Simulation summary

SiI₂_ads → SiI_ads + I_ads on silicon-terminated NiSi₂(111) was studied in rev-vdW-DF2 (remark: this method missed its lab check; no saddle, as the path falls straight to the products; a reactant or product has no intact minimum), where its energy of the proposed path's top relative to the gas-phase reactant equals -2.13 eV. Within PBEsol ΔSCF on r2SCAN+rVV10 geometries, a Cl atom (in C3H7Cl2Si; bonded to Si; one of 2 alike) of reacted Si(nPr)Cl3 (split into C3H7Cl2Si (on O) and Cl (on Mo)) on Mo(110) with half a monolayer of O adsorbed at three-fold hollows in a (2×1) pattern (coverage 0.89 per nm²) (remark: its lab check passed, but had no case like this; other products may be lower) is found to have a core-level Cl 2p3/2 binding energy (from the Fermi level, calibrated to one measured line) of 200.03 eV. Within rev-vdW-DF2, the reaction SiClCH3* → SiCH3* + Cl* on Co/Si-terminated CoSi(100) (remark: this method missed its lab check) is found to have an activation barrier from the adsorbed reactant of 0.15 eV. The O self-interstitial neighboring In-site Zr in bixbyite indium sesquioxide [Ia-3, #206] (charge +1, C1 symmetry) was studied in r²SCAN, where its bond length O-O (at the defect) equals 1.472 Å and its net spin moment equals 0 μB. the gas-phase dissociation AsH2(OMe) → AsH2 + OCH3 was studied in PBE0-D3(BJ)//ωB97X-D3(BJ) (remark: not checked against measurements), where its bond dissociation energy at 0 K equals 2.66 eV. Within ωB97M-V//r2SCAN+rVV10, the reaction [C2H5S]* + HfCl4 → Cl* + [C2H5S]HfCl3 at a full inhibitor layer of ethanethiol (bound by EtSH + OH* → C2H5S* + H2O; 3.3 per nm²), less one molecule per cell, on a-HfO₂ slab with 6.7 surface OH per nm² (1.19 nm² cell) (remark: not checked against measurements; in the adsorbed product the ligand only bridges to the surface; one patch of a glass that a learned potential made) is found to have a reaction energy (from the separated reactants to the adsorbed products) of -1.67 eV. Within DFT-LDA, wurtzite AlN with 16.7% Sc on the cation sublattice (stress-free, one quasi-random Al40Sc8N48 cell) is found to have a longitudinal sound speed along c at open circuit of 9.63 km/s. Within LAK on r2SCAN geometries, a Ga atom (with a share of the trapped electrons; neighbours O at 1.87, 1.93 and 2.06 Å; nearest metal In at 2.85 Å; 1.55 Å from the defect) at an O vacancy (charge 0; the missing O was bonded to 2 In, 1 Ga and 1 Zn; nearest metals Ga at 1.5 Å, Zn at 2.2 Å, In at 2.3 Å, In at 2.8 Å and Ga at 3.3 Å) in InGaZnO₄ quenched into the amorphous state at 270 K ps⁻¹ (remark: such values missed their lab check; a learned potential made the glass) is found to have a quadrupole coupling C_Q of ⁷¹Ga of 24.3 MHz and a field-gradient asymmetry η of 0.20. Within transition-state theory on optB88-vdW//r2SCAN+rVV10, the reaction OH* + AcOH → OAc* + H2O (AcOH = acetic acid) on a-TiO₂ slab with 4.1 surface OH per nm² (1.46 nm² cell, gas at 10 Pa) (remark: r2SCAN+rVV10 missed its lab check on sticking probabilities; one patch of a glass that a learned potential made) is found to have a log10 of the net rate per site in s⁻¹, ignoring competing reactions (150 °C) of 4.5, a log10 of the net rate per site in s⁻¹, ignoring competing reactions (250 °C) of 4.5, a log10 of the net rate per site in s⁻¹, ignoring competing reactions (350 °C) of 4.4 and a log10 of the net rate per site in s⁻¹, ignoring competing reactions (450 °C) of 4.4. the reaction cyclo[CH2CH2CH2CHCH]* → cyclo[CH2CH2CHCHCH]* + H* on Si-terminated tetragonal MoSi2(112) was studied in rev-vdW-DF2, where its C-H distance in the transition state (breaking bond) equals 1.45 Å, its magnitude of the transition state's imaginary frequency (rigid slab) equals 828 cm-1, its net Bader charge on the adsorbate in the transition state equals -0.82 e and its zero-point correction to the forward barrier equals -0.19 eV. Within HSE, the H interstitial neighboring a C monovacancy in zinc-blende carborundum (in its lowest form at each charge) (remark: not checked against measurements) is found to have a relaxation volume (charge +1, Fermi level at the valence band top) of 0.8 Å³, a relaxation volume (charge +1, Fermi level at the conduction band bottom) of 0.4 Å³, a slope of the formation energy with tensile biaxial strain in the (001) plane (charge +1, Fermi level at the valence band top, minimum over orientations) of -111 meV/%, a slope of the formation energy with tensile biaxial strain in the (001) plane (charge +1, Fermi level at the valence band top, maximum over orientations) of 175 meV/%, a slope of the formation energy with tensile strain under uniaxial stress along [110] (charge +1, Fermi level at the valence band top, minimum over orientations) of -59 meV/% and a slope of the formation energy with tensile strain under uniaxial stress along [110] (charge +1, Fermi level at the valence band top, maximum over orientations) of 124 meV/%. Within transition-state theory with Eckart tunneling on ωB97M-V//ωB97X-D3(BJ), the protonolysis reaction MoF₆(g) + HCl(g) → MoClF₅(g) + HF(g) (remark: this method missed its lab check on rates; part of the path wasn't followed, so the barrier may be higher) is found to have a log10 of the reaction probability per collision (100 °C, high-pressure limit) of -16.8, a log10 of the reaction probability per collision (200 °C, high-pressure limit) of -14.0, a log10 of the reaction probability per collision (300 °C, high-pressure limit) of -12.1 and a log10 of the reaction probability per collision (400 °C, high-pressure limit) of -10.8. the reaction Rh(EtCp)(chd)(g) + 13 NH3(g) → Rh(s) + 13 HCN(g) + 43/2 H2(g) (chd: 1,3-cyclohexadiene) was studied in ωB97M(2) with measured sublimation enthalpies (remark: the same calculation in ωB97M-V missed its lab check), where its reaction enthalpy at 298 K equals 23.01 eV. An O atom (bonded to 2 In and 2 Zn at 2.00 to 2.16 Å) in a-InZnO (In:Zn = 1:3) (defect-free, quenched sample 3) was studied in r2SCAN with semicore states (remark: such values missed their lab check; a learned potential made the glass), where its quadrupole coupling C_Q of ¹⁷O equals 2.47 MHz. Within HSE06 on r2SCAN geometries, an O atom (neighbours Ga at 1.87 Å (which has 4 O), Ga at 1.89 Å (4 O), In at 2.11 Å (5 O); 2.23 Å from the defect) at an O vacancy (charge 0; the missing O was bonded to 3 Ga; nearest metals Ga at 1.5 Å, Ga at 1.6 Å, Ga at 2.3 Å, In at 3.1 Å and Ga at 3.4 Å) in amorphous In-Ga oxide (In:Ga = 1:5) (remark: such values missed their lab check; a learned potential made the glass) is found to have a quadrupole coupling C_Q of ¹⁷O of 5.90 MHz and a field-gradient asymmetry η of 0.69. Within LC-ωPBE-D3(BJ)/SMD//B3LYP-D4 with no outer waters, the aqueous conversion of [ZrCl2(OH)3(H2O)]⁻ (octahedral, singlet) to [ZrCl2(OH)3(H2O)2]⁻ (pentagonal bipyramidal, singlet) (balanced by liquid water) (remark: not checked against measurements) is found to have a standard Gibbs energy change at 25 °C of 38.7 kJ/mol. Within ωB97M-V/SMD//B3LYP-D4, the fourth intermediate in the aqueous cleavage of the Si-N bond of Si(NHSiH3)(NH2)2-NHSiH3 (a cluster model of silicon nitride) by water (helped by H3PO4) (3 further explicit waters, etchant at 1 mol/L, associative path; at this point: adduct) is found to have a Si-N Wiberg bond order (bond to the leaving group) of 0.48, an intrinsic atomic orbital charge on the central Si of 1.74 e, an intrinsic atomic orbital charge on the leaving N of -0.94 e and a Si-O Wiberg bond order (new bond) of 0.75. Within PBEsol ΔSCF on r2SCAN geometries, a vacancy of N in wurtzite AlN [P63mc] (charge -1, atom: Al with 3 N at 1.90 to 1.94 Å, 1.9 Å from the defect) (remark: such values missed their lab check, which had only other elements; the ground state's spin is unsure) is found to have a core-level Al 2p binding-energy shift (relative to the perfect crystal) of -1.17 eV. Al-site Mo in sapphire (aluminium oxide) (in its lowest form at each charge) was studied in r²SCAN (remark: not checked against measurements), where its transition level above valence band (+1/0) equals 2.74 eV, its pressure coefficient of the transition level's height above the valence band (+1/0) equals 6 meV/GPa and its pressure coefficient of the transition level's depth below the conduction band (+1/0) equals 43 meV/GPa. Within HSE06 on r2SCAN+rVV10 geometries, antipolar o-HfO₂ (Pbca) with Ce substituted at 6.25% of the cation sites (clamped to the polar phase's (111) plane at -1% biaxial strain, in its own lowest orientation, one quasi-random Hf30Ce2O64 cell) (remark: not checked against measurements) is found to have an energy relative to the polar Pca21 film of -10.4 meV per formula unit. Within RPBE ΔSCF on r2SCAN+rVV10 geometries, a C atom (in CF; bonded to F, and to 2 Si and Ni of the surface) of reacted CF2 (split into CF (on Ni and Si) and F (on Si)) on bare NiSi(010), in the setting Pnma, whose b is the shortest axis (coverage 0.89 per nm²) (remark: its lab check passed, but had no case like this; the thin slab distorts; the surface is metastable, as it has a lower form; other products may be lower) is found to have a core-level C 1s binding energy (from the Fermi level, calibrated to one measured line) of 284.35 eV. gaseous NbF4(hmds) (hmds: bis(trimethylsilyl)amido) was studied in PBE0-D3(BJ), where its dipole moment equals 4.87 D, its HOMO energy equals -8.13 eV, its computed HOMO-LUMO gap equals 6.00 eV, its zero-point energy equals 627.9 kJ/mol, its standard entropy at 298 K equals 635 J/(mol K) and its harmonic wavenumber of the strongest infrared band equals 870 cm-1. Within r2SCAN ΔSCF on r2SCAN+rVV10 geometries, an O atom (in a molecule with no bond to the surface; bonded to H and S; donating an H bond to O) of intact adsorbed MeSO3H on amorphous SiO2 with 4.1 OH per nm² (coverage 0.69 per nm²) (remark: not checked against measurements; one small patch, and a learned potential made the glass; the surface is metastable, as it has a lower form) is found to have a core-level O 1s binding-energy shift (relative to O bonded to H and S in gaseous MeSO3H) of -1.16 eV, an initial-state part of the O 1s shift (relative to O bonded to H and S in gaseous MeSO3H) of -0.17 eV and a final-state (screening) part of the O 1s shift (relative to O bonded to H and S in gaseous MeSO3H) of -0.99 eV. The B interstitial in α-trisilicon tetranitride (with the pure elements as reservoirs) was studied in HSE (remark: a lower state may be missing; the guest may have taken a host atom's site; not checked against measurements), where its formation energy with Fermi level in mid gap equals 5.29 eV, its most stable charge with Fermi level in mid gap equals 1 e and its formation energy with Fermi level at valence band top (charge +1) equals 2.22 eV. an adlayer of atomic N on Co/Si-terminated CoSi2(110) (1.21 nm² cell) was studied in r2SCAN+rVV10//rev-vdW-DF2 (remark: not checked against measurements; the surface itself rearranges; may be too high, as it was run without spin; may be far too high, as forms that rebuild the surface were set aside), where its mean formation energy per adsorbate (14.8 per nm², against N2(g)) equals -0.66 eV. the displacement of 2 H₂O from aqueous [Bi(H₂O)₈]³⁺ by one C₂H₇NO to form [Bi(C₂H₈NO)(OH)(H₂O)₅]³⁺ (ligand, in any protonation state: ethanolamine) was studied in r2SCAN-D4/SMD//B3LYP-D4 with 12 explicit outer waters (remark: the same calculation in ωB97M-V/SMD missed its lab check; the method's mean absolute error on like measurements is 1.9 log units), where its log10 of the binding constant at 25 °C equals 4.4. Within r²SCAN, an In atom (neighbours O at 2.10, 2.19, 2.21 and 2.24 Å; nearest metal Zn at 3.06 Å; 2.08 Å from the defect) with the most spin in its sphere at an O vacancy (charge +1; the missing O was bonded to 2 In and 1 Ga; nearest metals In at 2.1 Å, Ga at 2.5 Å, In at 2.6 Å, Zn at 3.1 Å and In at 4.0 Å) in amorphous phase of In-Ga-Zn-O with 1:1:2 cation stoichiometry (remark: a learned potential made the glass; this form is never the stable one in HSE06) is found to have a net s spin on the atom (in its PAW sphere) of 0.152 electrons, a net p spin on the atom (in its PAW sphere) of 0.078 electrons and a net d spin on the atom (in its PAW sphere) of 0.001 electrons. the entrance-channel complex of the gas-phase MoO₂Br₂ + Si(NH₂)₃ → MoO₂Br + SiBr(NH₂)₃ reaction (doublet; second reactant: a molecular model of a K centre, which is a threefold Si with an unpaired electron; surface modeled: silicon nitride) was studied in ωB97X-D3(BJ), where its Mo-Br distance (bond that the reaction breaks) equals 2.53 Å, its Mo-Br Mayer bond order (bond that the reaction breaks) equals 0.85, its Si-Br distance (bond that the reaction forms) equals 3.19 Å and its Si-Br Mayer bond order (bond that the reaction forms) equals 0.11. Within rev-vdW-DF2, Ru(dmbd) adsorbed on Ru(0001) (dmbd: 2,3-dimethylbutadiene) is found to have a net Bader charge on the adsorbate of 0.15 e, a work function change on adsorption (one adsorbate per 1.02 nm²) of -1.06 eV and a highest harmonic wavenumber of the adsorbate of 3116 cm-1. a freestanding (111)-oriented Hf₀.₅Zr₀.₅O₂ thin film 5 cation layers thick, cut from the ferroelectric orthorhombic Pca2_1 phase (polar axis c, Hf and Zr in alternate planes, with 1 × (NH2⁻ added on the positive face and H⁺ added on the negative face) per 45 Å² cell) was studied in PBEsol on r2SCAN+rVV10 geometries (remark: not checked against measurements; sensitive to the arrangement of H), where its vacuum level at the polarization's positive face minus that at its negative face equals 0.17 eV. the Σ11 (441)/(-2-25)[1-10] asymmetric tilt grain boundary in CsCl-type IrAl was studied in r2SCAN + Landauer transport (remark: this method missed its lab check on pure metals' clean boundaries; may not be converged), where its specific resistance equals 11.9 fΩ m², its mean electron reflection probability (incident from the (441) grain) equals 78.5 %, its mean electron reflection probability (incident from the (-2-25) grain) equals 78.9 % and its Landauer conductance per area equals 0.06622 ×10¹⁵ S/m². CCHCHCHC adsorbed on Si-terminated Mo5Si3(110) was studied in optB88-vdW//rev-vdW-DF2 (remark: the same calculation in rev-vdW-DF2 missed its lab check), where its formation energy (against CH4(g) and H2(g)) equals 5.68 eV.